a Ge dangling bond (backed by two Si and one Ge) with added Cl near the interface of SiO2 on relaxed Si0.75Ge0.25(001), 0.9 Å into the Si0.75Ge0.25 from interface 1 by r2SCAN meta-GGA (remark: one site in one model; shallow levels aren't counted; a lower structure may be missing) -> charge state with the lowest formation energy at every Fermi level in the Si0.75Ge0.25 gap 0.00 e
Si dangling bond (backed by two Si and one Ge) with added NH2 near the interface of HfO2/SiO2 on Si0.75Ge0.25(001) strained to Si, Si0.75Ge0.25 side, 0.5 Å from interface 1, i.e. the upper (001) face of Si0.75Ge0.25 meeting SiO2 by HISS (remark: one site in one model; shallow levels aren't counted; a lower structure may be missing; its depth differs with its charge) -> charge state with the lowest formation energy at every Fermi level in the Si0.75Ge0.25 gap 0.00 e